DFT results

## Ga_Si near the Si$_3$N$_4$/Al$_{0.25}$Ga$_{0.75}$N polar-face interfaces, 1.7 Å into amorphous Si$_3$N$_4$ from interface 1 (metal-polar Al$_{0.25}$Ga$_{0.75}$N(0001)/Si$_3$N$_4$), site bonded to 4 N
HISS results
remark: one site in one model; shallow levels aren't counted
stable charge with the Fermi level at the VBM of Al0.25Ga0.75N: 1 e
stable charge with the Fermi level at the CBM of Al0.25Ga0.75N: -1 e